According to transition-state theory on rev-vdW-DF2//r²SCAN+rVV10, the ligand transfer F* + Si(CH3)4 → CH3* + SiF(CH3)3, which hands CH3 to a top Sc atom (originally bonded to 5 F) on fivefold site of ScF3(100) (in-plane supercell area: 1.62 nm2) (remark: r2SCAN+rVV10 missed its lab check on barriers; the products lie above the transition state) has a log10 k (k in s⁻¹) at 150 °C, starting from the adsorbed state of -9.7, a log10 k (k in s⁻¹) at 250 °C, starting from the adsorbed state of -5.5 and a log10 k (k in s⁻¹) at 350 °C, starting from the adsorbed state of -2.6.
According to r²SCAN ΔSCF on r²SCAN+rVV10 geometries, a surface O atom (bonded to Zr, and to Zr of the adsorbate; 0.4 Å above the adsorbate-free surface's top heavy atom) beside the adsorbed product of the step O-Zr(C5H5)(NMe2)2* + O3 → O-Zr(NMe2)2(C5H5O3)* (earlier: ZrCp(NMe2)3 binds at O-H and loses NMe2 as HNMe2) on hydroxylated monoclinic ZrO2(-111), with 4.5 bridging OH per nm² (coverage 0.75 per nm²) (remark: its lab check passed, but had no case like this; the product may have lower forms) has a BE(O 1s) relative to E_vac of the surface prior to adsorption (single-line experimental calibration) of 534.46 eV, a binding energy offset of the oxygen 1s photoemission peak from the substrate's own peak of -0.20 eV, a ΔBE_initial(O 1s) vs. substrate peak of -0.11 eV and a final-state (screening) contribution to the O 1s binding energy shift from the substrate line of -0.09 eV.